Computed values

Br1 Cd1 Cl2 Rb1 [P4/mmm, tetragonal] by DFT (PBEsol) → ω_max(Γ) of the simulation cell 266.4 cm⁻¹